{"formula": "Na9Ir8O24", "sg": "R-3", "xc": "r²SCAN", "shear modulus [GPa]": 36, "Young modulus [GPa]": 95}
{"formula": "ordered ZrTe0.25Se1.75", "sg": "P3m1", "xc": "r²SCAN+rVV10", "shear modulus [GPa]": 23, "Young modulus [GPa]": 55}
{"formula": "Ba3ScRuAsO4", "sg": "P4/nmm", "xc": "r²SCAN+rVV10", "shear modulus [GPa]": 46, "Young modulus [GPa]": 119}
{"formula": "Sc11Ge10", "sg": "I4/mmm", "xc": "r²SCAN", "shear modulus [GPa]": 57, "Young modulus [GPa]": 142}
{"formula": "TaFeSn", "sg": "F-43m", "xc": "r²SCAN", "shear modulus [GPa]": 81, "Young modulus [GPa]": 207}
{"formula": "BaCu2TiS4", "sg": "P2_1/c", "xc": "r²SCAN+rVV10", "shear modulus [GPa]": 20, "Young modulus [GPa]": 51}
{"formula": "V16AlSi14As17", "sg": "Cmm2", "xc": "r²SCAN", "shear modulus [GPa]": 123, "Young modulus [GPa]": 291}
{"formula": "TlCdB5O10", "sg": "P2_1/c", "xc": "r²SCAN", "shear modulus [GPa]": 57, "Young modulus [GPa]": 147}
{"formula": "Mn3ScN4", "sg": "I4/mmm", "xc": "r²SCAN", "shear modulus [GPa]": 135, "Young modulus [GPa]": 330}
{"formula": "NiPt3Zn4", "sg": "I4/mmm", "xc": "r²SCAN", "shear modulus [GPa]": 71, "Young modulus [GPa]": 188}
{"formula": "La11Cr4ThN20", "sg": "P422", "xc": "r²SCAN", "shear modulus [GPa]": 70, "Young modulus [GPa]": 180}
{"formula": "CdIn3SbTe4", "sg": "Pa-3", "xc": "r²SCAN+rVV10", "shear modulus [GPa]": 9, "Young modulus [GPa]": 24}
{"formula": "LuZrCo2Si2", "sg": "P21/m", "xc": "r²SCAN", "shear modulus [GPa]": 90, "Young modulus [GPa]": 223}
{"formula": "ordered Hf0.5Zr0.5O2", "sg": "Pmma", "xc": "r²SCAN", "shear modulus [GPa]": 43, "Young modulus [GPa]": 121}
{"formula": "ScNi3", "sg": "P6_3/mmc", "xc": "r²SCAN", "shear modulus [GPa]": 57, "Young modulus [GPa]": 153}
{"formula": "Li2CuVS4", "sg": "I-42m", "xc": "r²SCAN", "shear modulus [GPa]": 15, "Young modulus [GPa]": 40}
{"formula": "Ti15Sn4TcO40", "sg": "P-1", "xc": "r²SCAN", "shear modulus [GPa]": 103, "Young modulus [GPa]": 263}
{"formula": "LiAlO2", "sg": "P41212", "xc": "r²SCAN", "shear modulus [GPa]": 55, "Young modulus [GPa]": 139}
{"formula": "Nb3Rh2B4", "sg": "Immm", "xc": "r²SCAN", "shear modulus [GPa]": 152, "Young modulus [GPa]": 384}
{"formula": "Heusler Ni2HfAl", "xc": "r²SCAN", "shear modulus [GPa]": 50, "Young modulus [GPa]": 136}
{"formula": "MgPt7", "sg": "Fm-3m", "xc": "r²SCAN", "shear modulus [GPa]": 72, "Young modulus [GPa]": 196}
{"formula": "TlAl7Cr7SnSb8O48", "sg": "C2", "xc": "r²SCAN+U", "shear modulus [GPa]": 106, "Young modulus [GPa]": 276}
{"formula": "RhIr2S4", "sg": "C2/m", "xc": "r²SCAN+rVV10", "shear modulus [GPa]": 89, "Young modulus [GPa]": 230}
{"formula": "Ir2Au2Be3", "sg": "I4/mmm", "xc": "r²SCAN", "shear modulus [GPa]": 70, "Young modulus [GPa]": 188}
{"formula": "Rb4BeNb2Te8", "sg": "P-1", "xc": "r²SCAN+rVV10", "shear modulus [GPa]": 6, "Young modulus [GPa]": 15}
{"formula": "KBa6TiRu4O18", "sg": "P-3m1", "xc": "r²SCAN+rVV10", "shear modulus [GPa]": 53, "Young modulus [GPa]": 129}
{"formula": "TaGa3", "sg": "P6/mmm", "xc": "r²SCAN", "shear modulus [GPa]": 90.8, "Young modulus [GPa]": 224}
{"formula": "Y7Cu16WO32", "sg": "P1", "xc": "r²SCAN+U", "shear modulus [GPa]": 73, "Young modulus [GPa]": 193}
{"formula": "Ba4Cu5Ag", "sg": "P2_1/m", "xc": "r²SCAN", "shear modulus [GPa]": 13, "Young modulus [GPa]": 33}
{"formula": "ordered Na0.25Li0.75F", "sg": "Pm-3m", "xc": "r²SCAN", "shear modulus [GPa]": 49, "Young modulus [GPa]": 118}
{"formula": "Sc4Ta2C5", "sg": "Cm", "xc": "r²SCAN", "shear modulus [GPa]": 136, "Young modulus [GPa]": 320}
{"formula": "LaPt3Be2", "sg": "P6/mmm", "xc": "PBEsol", "shear modulus [GPa]": 89, "Young modulus [GPa]": 227}